Simulation summary

formula	symmetry	theory	remark	ΔH_mix relative to MgCd2ZnS4 (P3m1) and MgHg2ZnS4 (P3m1) [meV/atom]
MgCdHgZnS4	P3	DFT (PBE)	doubtful: it includes the strain energy of another functional's geometry	0.062